Calculated properties

Compound  Space group  Functional  Volume [Å³/atom]
Zr₃Ti₂Si₃  No. 193  r²SCAN  17.5
TiNbB₄  No. 191  r²SCAN  8.9